| compound | space group | system | functional | mean atomic volume [Å³ per atom] |
|---|---|---|---|---|
| Y2CoAl8 | P4/mmm | - | SevenNet-0 (machine-learned potential) | 18.0 |
| CoNiAl2 | P4/mmm | (001) biaxial strain, ε = +2% | PET-OMat-S (machine-learned potential) | 12.0 |
| W2Mo2Se3Te5 | Pm | (001) biaxial strain, ε = +0.75% | PBE+D3(BJ) | 23.2 |
| Ge7C | P3m1 | - | DFT (PBE) | 21.0 |